[BEEF-vdW] FeNi₂ in No. 189, Vac_Fe× (site 1 of 2), 27-atom cell: density of electronic states g(E) within roughly 0.4 eV on either side of the Fermi level = 0.956 states/eV per atom, near-EF spin polarization = -55.43 %, net spin magnetic moment per cell = 33 μ_B, maximum local spin moment = 2.861 μ_B
[DFT (PBEsol)] InGa₂Te₄ in No. 82, Ga_In×, 35-atom cell: density of electronic states g(E) within roughly 0.4 eV on either side of the Fermi level = 0.487 states/eV per atom
[DFT (r2SCAN)] CaZn₃Al (100) in No. 107, 6.2 Å film: vacuum work function = 3.7 eV
[DFT (PBEsol)] Ag₂Te₂Se (100) in No. 12, 6.9 Å film: density of electronic states g(E) within roughly 0.2 eV on either side of the Fermi level = 0.643 states/eV per atom
[DFT (PBEsol)] In3Ga2AlAs6 in Pm: cell parameter a = 7.203 Å, lattice parameter b = 4.149 Å, cell length c = 10.20 Å
[DFT (r2SCAN)] Ga₄PAs₂Sb in No. 111, Oᵢ×, 32-atom cell, from the pure elements: energy of formation = -1.7 eV
[vdW-DF-cx] NbSe₂I₂, Vac_Se× (site 1 of 2) in a sheet, 30-atom cell (remark: doubtful): valence band maximum below the vacuum level = 5.1 eV
[hybrid DFT (HSE06)] Ti₂TaNi₂Al₅ (101) in No. 127, 3.6 Å film (remark: doubtful: the gap is so narrow that the bands may be crossed or inverted): theoretical band gap = 0.1 eV
[DFT-LDA] Y₄As₃Te in No. 47, Se_Te, 1 in 4: density of electronic states g(E) within roughly 0.4 eV on either side of the Fermi level = 0.246 states/eV per atom
[DFT (PBEsol)] PtAu₂ (112̄0) in No. 164, 5.7 Å film: vacuum work function = 5.2 eV
[SevenNet-l3i5 (machine-learned potential)] Pt₂NiCuAl₆ in No. 8, Mn_Pt (next to 8 Al, 2 Cu and 1 Pt), 1 in 6: substitutional energy = 1.9 eV
[r²SCAN+rVV10] Ti₃AgCu₄ in No. 25, Ni_Ag, 1 in 4: density of electronic states g(E) within roughly 0.4 eV on either side of the Fermi level = 0.756 states/eV per atom